We ran HISS on near-interfacial O_i defect in an a-ZrO₂/a-Al₂O₃ stack (a-Al₂O₃, 1.2 Å from interface 2, neighbours 1 Al + 1 O + 1 Zr at q = 0, 2 Al + 1 Zr at q = -2) (remark: one site in one model; a metastable level in HSE06; the same calculation in HSE06 missed its lab check) and found that its E(0/-1) − EV, with EV of amorphous ZrO₂ is 3.21 eV. When an O vacancy with added N near the interface of amorphous ZrO2 on amorphous SiO2 (0.3 Å into the amorphous ZrO2 from interface 1) is calculated with TASK (remark: one site in one model; a metastable level in HSE06; the same calculation in HSE06 missed its lab check), the E(+1/0) − EV, with EV of amorphous ZrO₂ is 1.03 eV and the E(0/-1) − EV, with EV of amorphous ZrO₂ is 1.02 eV.